Calculated properties

(11-20)-oriented Ga2Al2NP3 surface in P3m1, 7.3 Å thick film by r²SCAN -> theoretical VBM–CBM gap 2.0 eV
NbTeSeI2 in C2/m, sheet, 2 layers by LDA -> theoretical VBM–CBM gap 0.8 eV
YTiO3 in R3c by HSEsol -> magnetic moment 0.2 μB/atom [expt.: YTiO3 (phase not stated): saturation moment per atom 0.168 μB (4.2 K, b and c are easy axes, magnetization)]
ordered Mo0.125W0.875N in Imm2 by r²SCAN -> mean interatomic distance between tungsten and its 6 nearest neighbouring atoms 2.190 angstrom
UPt2Sn in P63/mmc by MACE-MPA-0 (machine-learned potential) -> ΔHf -0.5 eV per atom
BaZnIn4 in P21/m by vdW-DF-cx -> mean density of states in a window of roughly ±0.4 eV centred on EF 0.391 states/eV per atom
Ca2AuCu in P4/mmm by r²SCAN+SOC -> mean density of states in a window of roughly ±0.4 eV centred on EF 0.591 states/eV per atom
ordered Mo0.5W0.5Te2 in Pmn21 by PET-MAD-S 1.6 (machine-learned potential) (remark: doubtful: it includes the strain energy of another functional's geometry) -> ΔHf -0.2 eV per atom
(1 1 0)-oriented MgSO4 surface in I41/amd, 11.6 Å thick film by HSE06 -> E_vac − E_VBM 9.3 eV
La6RhP2S3 in C2/m, neutral Va_S (site 2 of 2), 36-site supercell, all Δμ = 0 relative to the elemental phases by PBEsol -> E_form 4.9 eV
Cr2GaSe4 in Fd-3m by LDA -> mean density of states in a window of roughly ±0.4 eV centred on EF 0.346 states/eV per atom, DOS spin polarization near EF 23.95 %, maximum local spin moment 3.345 Bohr magnetons
Ir2O2F3, (001) slab, thickness t ≈ 11 Å (ordered-cell indices), Cl substitution at the outermost F sites by PBEsol -> DOS spin polarization near EF 4.85 %, maximum local spin moment 0.457 Bohr magnetons
SnSb2Te4 in R-3m, Y_Sb, Y doping level: 12.5% by r²SCAN+rVV10 -> unit cell dimension a 4.340 angstrom, lattice parameter c 42.31 angstrom, ⟨dNN⟩ (dopant site, 6-fold coordination) 3.086 angstrom, relative change in mean atomic volume 0.970 %
KRbReBr6 in F-43m by PBEsol (remark: not the ground state; doubtful: the cell and its end members may not have kept one structure) -> mixing energy relative to Rb2ReBr6 and K2ReBr6 in the Fm-3m structure 0.381 meV per atom
WMo5N6 in R32, neutral Va_Mo (site 1 of 3), 48 atoms/cell by TASK -> mean density of states in a window of roughly ±0.4 eV centred on EF 0.466 states/eV per atom
(1 0 0)-oriented IrAsTe surface in Pmn21, 5.9 Å thick film by r²SCAN -> specific surface energy 1.4 J/m2
Hf2Nb2CN2 in Imm2 by HSE06 -> mean density of states in a window of roughly ±0.2 eV centred on EF 0.251 states/eV per atom
triclinic BiTaO4, Ga_Bi (site 1 of 2), substituted fraction x = 1/4 by HSE06 -> unit cell dimension a 5.536 angstrom, lattice parameter b 7.733 angstrom, lattice parameter c 7.672 angstrom, ⟨dNN⟩ (dopant site, 7-fold coordination) 2.374 angstrom, relative change in mean atomic volume -2.504 %
(11-20)-oriented Ba2Zn2O2SeTe surface in P3m1, 6.3 Å thick film by HISS+SOC -> conduction band minimum below the vacuum level 1.8 eV
Ti6GaSn2 in P31m, neutral Ga_Sn, 27 atoms/cell by rev-vdW-DF2 -> mean density of states in a window of roughly ±0.4 eV centred on EF 1.040 states/eV per atom
In2Ga2Se3Te in Pm, isolated sheet, thickness of 3 layers by vdW-DF2 (remark: doubtful) -> E_vac − E_VBM 5.8 eV
(1 0 0)-oriented Sr2MnO3F surface in P4/nmm, 5.7 Å thick film by HSE12s (remark: not the ground state; doubtful) -> theoretical VBM–CBM gap 1.5 eV
ordered Hg0.5Zn0.5S in I-42d by PBEsol -> bulk modulus K 69 GPa
(1 1 0)-oriented ordered Ba0.8Sr0.2Au surface in P4/mmm, 5.5 Å thick film by PET-MAD-S 1.6 (machine-learned potential) -> specific surface energy 0.5 J/m2
Sc3InHf2N6 in Pm, neutral B interstitial, 24-atom cell by r²SCAN -> mean density of states in a window of roughly ±0.4 eV centred on EF 0.198 states/eV per atom
Rb2K4SbBi in P-6m2, Sr substituting for Rb (next to 3 Bi and 6 K), 25% Sr by AM05 -> theoretical energy separation between the highest filled and lowest empty states 0.000 eV
CdAt2 in R-3m, sheet, 3 layers by PBEsol+D3 -> conduction-band effective mass 0.14 m_0
ScNi9Ge2 in P4/mmm by HSE06 -> mean density of states in a window of roughly ±0.4 eV centred on EF 0.475 states/eV per atom
florenskyite (TiFeP) by HSE06 -> mean density of states in a window of roughly ±0.4 eV centred on EF 0.488 states/eV per atom
(1 0 0)-oriented YCuOSe surface in P4/nmm, 7.7 Å thick film by WC (remark: doubtful: it includes the strain energy of another functional's geometry) -> specific surface energy 1.1 J/m2
IrCo14Ni in P4/mmm, Ga_Co (site 5 of 5), substituted fraction x = 1/28 by PBEsol -> substitution energy -0.6 eV
(0 0 1)-oriented Sc4In2O surface in I4/mmm, 7.5 Å thick film by v2-sregTM -> mean density of states in a window of roughly ±0.2 eV centred on EF 0.518 states/eV per atom